First-principles data

Calculations on BaSb₂ (Pa3̄) with r2SCAN meta-GGA yield a density of states within about 0.4 eV of the Fermi level of 1.202 states/eV per atom. With rev-vdW-DF2, we obtain for W3TiSe5Te3 (P3m1) a density of states within about 0.4 eV of the Fermi level of 0.322 states/eV per atom. Calculations on Ag₇InO₄ (C2/m) with DFT (PBE) yield a density of states within about 0.4 eV of the Fermi level of 0.072 states/eV per atom. With TPSS, we obtain for Hf₃NbSe₈ (Pm3̄m) (pressurized to 4.5 GPa) (remark: doubtful: the average over energy may be far from the value at the Fermi level itself, and can even change the other way) a density of states within about 0.4 eV of the Fermi level of 0.591 states/eV per atom. Calculations on YZn₂ (P6₃/mmc) with r2SCAN meta-GGA yield a density of states within about 0.4 eV of the Fermi level of 0.622 states/eV per atom. Calculations on CoFe₂Ni (Pmma) (biaxial ε∥ = +2%, (010) plane) with DFT (PBEsol) yield a density of states within about 0.4 eV of the Fermi level of 1.147 states/eV per atom, a spin polarisation near the Fermi level of -31.01 %, a largest spin moment on one atom of 2.566 μB, an energy relative to the unstrained cell of 1.835 meV/atom and a mean in-plane stress, positive in tension of 1.493 GPa. Calculations on NbW3S7Se (Cm) with PBE+D3(BJ) yield a density of states within about 0.4 eV of the Fermi level of 0.236 states/eV per atom. Calculations on HfNbO4 (R-3m) with DFT (PBE) yield a density of states within about 0.4 eV of the Fermi level of 0.246 states/eV per atom.